First-principles data

| Compound | Space group | Method | Volume [Å³ per atom] |
|---|---|---|---|
| LuCuNCl | P3m1 | PET-OMat-S (machine-learned potential) | 17.6 |